BaNi2P4 (Immm) | r2SCAN meta-GGA | elastic stiffness constant C11 172 GPa | elastic stiffness constant C12 88.7 GPa | elastic stiffness constant C13 51.9 GPa | elastic stiffness constant C22 157 GPa | elastic stiffness constant C23 77.2 GPa | elastic stiffness constant C33 203 GPa
CuInZrTeSe2 (No. 63) | r2SCAN+rVV10 (remark: elastically unstable) | elastic stiffness constant C11 92.8 GPa | elastic stiffness constant C12 18.1 GPa | elastic stiffness constant C13 13.0 GPa | elastic stiffness constant C22 36.0 GPa | elastic stiffness constant C23 16.2 GPa | elastic stiffness constant C33 102 GPa
Y4SbAs2Se (No. 10) | r2SCAN+rVV10 | elastic stiffness constant C46 20.9 GPa
LaAu5Zn (I-4m2) | r2SCAN meta-GGA (remark: elastically unstable) | elastic stiffness constant C11 121 GPa | elastic stiffness constant C12 137 GPa | elastic stiffness constant C13 85.2 GPa | elastic stiffness constant C33 197 GPa | elastic stiffness constant C44 20.1 GPa | elastic stiffness constant C66 19.7 GPa
TlZnInCl4 (No. 11) | r2SCAN+rVV10 | elastic stiffness constant C46 -1.1 GPa
LiInSi2O6 pyroxene | r2SCAN meta-GGA | elastic stiffness constant C11 156 GPa | elastic stiffness constant C12 83.3 GPa | elastic stiffness constant C13 58.3 GPa | elastic stiffness constant C22 159 GPa | elastic stiffness constant C23 85.6 GPa | elastic stiffness constant C33 283 GPa
SrAlTaO5 (No. 15) | r2SCAN meta-GGA | elastic stiffness constant C46 23.7 GPa
Y3Rh2Zn9 (No. 71) | r2SCAN meta-GGA | elastic stiffness constant C44 26.1 GPa | elastic stiffness constant C55 54.3 GPa | elastic stiffness constant C66 53.5 GPa
HfCuGa (P63/mmc) | r2SCAN meta-GGA | elastic stiffness constant C11 260 GPa | elastic stiffness constant C12 85.4 GPa | elastic stiffness constant C13 99.4 GPa | elastic stiffness constant C33 189 GPa | elastic stiffness constant C44 89.7 GPa
Sc6PSe3S2 (No. 12) | r2SCAN meta-GGA | elastic stiffness constant C44 72.3 GPa | elastic stiffness constant C55 72.6 GPa | elastic stiffness constant C66 55.2 GPa | elastic stiffness constant C15 -22.8 GPa | elastic stiffness constant C25 22.6 GPa | elastic stiffness constant C35 -0.1 GPa
BiAlS3 (No. 14) | r2SCAN+rVV10 | elastic stiffness constant C11 60.6 GPa | elastic stiffness constant C12 19.6 GPa | elastic stiffness constant C13 17.1 GPa | elastic stiffness constant C22 84.1 GPa | elastic stiffness constant C23 13.2 GPa | elastic stiffness constant C33 32.7 GPa
Sr2Ca3P4 (P21/c) | r2SCAN meta-GGA | elastic stiffness constant C44 37.8 GPa | elastic stiffness constant C55 35.7 GPa | elastic stiffness constant C66 33.9 GPa | elastic stiffness constant C15 7.1 GPa | elastic stiffness constant C25 1.7 GPa | elastic stiffness constant C35 0.9 GPa
ZrS2I2 (No. 2) | r2SCAN+rVV10 | elastic stiffness constant C44 8.4 GPa | elastic stiffness constant C55 3.2 GPa | elastic stiffness constant C66 17.6 GPa | elastic stiffness constant C14 0.3 GPa | elastic stiffness constant C15 -0.4 GPa | elastic stiffness constant C16 0.4 GPa
ZnInF5 (No. 15) | r2SCAN meta-GGA | elastic stiffness constant C46 -4.5 GPa
Ca8AgZn2 (No. 12) | r2SCAN meta-GGA | elastic stiffness constant C46 2.1 GPa
Sr2Ag4In5 (No. 71) | r2SCAN meta-GGA | elastic stiffness constant C44 15.7 GPa | elastic stiffness constant C55 18.7 GPa | elastic stiffness constant C66 11.6 GPa
C20H12Cd3N14S6 (No. 2) | r2SCAN+rVV10 | elastic stiffness constant C44 11.4 GPa | elastic stiffness constant C55 8.0 GPa | elastic stiffness constant C66 9.0 GPa | elastic stiffness constant C14 -0.3 GPa | elastic stiffness constant C15 1.4 GPa | elastic stiffness constant C16 -0.9 GPa
Nb2Ru3Pd3 (Pmmm) | r2SCAN meta-GGA | elastic stiffness constant C11 377 GPa | elastic stiffness constant C12 175 GPa | elastic stiffness constant C13 205 GPa | elastic stiffness constant C22 380 GPa | elastic stiffness constant C23 201 GPa | elastic stiffness constant C33 361 GPa
Ni2Al5 (No. 15) | r2SCAN meta-GGA | elastic stiffness constant C44 82.2 GPa | elastic stiffness constant C55 77.9 GPa | elastic stiffness constant C66 39.8 GPa | elastic stiffness constant C15 13.7 GPa | elastic stiffness constant C25 1.1 GPa | elastic stiffness constant C35 19.1 GPa
BiTiS2 (No. 13) | r2SCAN meta-GGA | elastic stiffness constant C46 -8.0 GPa
Na3Ce2(CO3)4F (P63/mmc) | r2SCAN+U | elastic stiffness constant C11 164 GPa | elastic stiffness constant C12 74.5 GPa | elastic stiffness constant C13 39.7 GPa | elastic stiffness constant C33 134 GPa | elastic stiffness constant C44 13.0 GPa
V6O13 (No. 8) | r2SCAN+U | elastic stiffness constant C11 282 GPa | elastic stiffness constant C12 128 GPa | elastic stiffness constant C13 93.5 GPa | elastic stiffness constant C22 341 GPa | elastic stiffness constant C23 102 GPa | elastic stiffness constant C33 280 GPa
Ni7GeAs2 (No. 139) | r2SCAN meta-GGA | elastic stiffness constant C11 249 GPa | elastic stiffness constant C12 136 GPa | elastic stiffness constant C13 163 GPa | elastic stiffness constant C33 235 GPa | elastic stiffness constant C44 102 GPa | elastic stiffness constant C66 84.1 GPa
La4AsNSe2 (No. 10) | r2SCAN+rVV10 | elastic stiffness constant C11 139 GPa | elastic stiffness constant C12 47.4 GPa | elastic stiffness constant C13 61.0 GPa | elastic stiffness constant C22 136 GPa | elastic stiffness constant C23 61.6 GPa | elastic stiffness constant C33 127 GPa
CaSc5Pd6 (No. 65) | r2SCAN meta-GGA | elastic stiffness constant C11 161 GPa | elastic stiffness constant C12 76.7 GPa | elastic stiffness constant C13 85.3 GPa | elastic stiffness constant C22 150 GPa | elastic stiffness constant C23 82.2 GPa | elastic stiffness constant C33 145 GPa
SrRh3 (No. 166) | r2SCAN meta-GGA | elastic stiffness constant C11 180 GPa | elastic stiffness constant C12 98.9 GPa | elastic stiffness constant C13 90.7 GPa | elastic stiffness constant C33 236 GPa | elastic stiffness constant C44 38.8 GPa | elastic stiffness constant C14 20.5 GPa
Ba4ZrN4 (No. 2) | r2SCAN meta-GGA | elastic stiffness constant C24 2.4 GPa | elastic stiffness constant C25 14.3 GPa | elastic stiffness constant C26 3.1 GPa | elastic stiffness constant C34 -9.0 GPa | elastic stiffness constant C35 0.5 GPa | elastic stiffness constant C36 10.3 GPa
MnCrVSe4 (No. 8) | r2SCAN meta-GGA | elastic stiffness constant C44 32.0 GPa | elastic stiffness constant C55 34.3 GPa | elastic stiffness constant C66 35.2 GPa | elastic stiffness constant C15 -2.6 GPa | elastic stiffness constant C25 2.9 GPa | elastic stiffness constant C35 5.8 GPa
MgPd2Sn (No. 123) | r2SCAN meta-GGA | elastic stiffness constant C11 189 GPa | elastic stiffness constant C12 69.7 GPa | elastic stiffness constant C13 112 GPa | elastic stiffness constant C33 147 GPa | elastic stiffness constant C44 58.4 GPa | elastic stiffness constant C66 28.0 GPa
Ag2SnGeSe4 (No. 31) | r2SCAN+rVV10 | elastic stiffness constant C44 4.2 GPa | elastic stiffness constant C55 12.4 GPa | elastic stiffness constant C66 7.7 GPa
Zr6AlSb2 (No. 189) | r2SCAN meta-GGA | elastic stiffness constant C11 201 GPa | elastic stiffness constant C12 83.5 GPa | elastic stiffness constant C13 79.3 GPa | elastic stiffness constant C33 144 GPa | elastic stiffness constant C44 68.6 GPa
Sc3AsTe2 (C2/c) | r2SCAN meta-GGA | elastic stiffness constant C46 16.0 GPa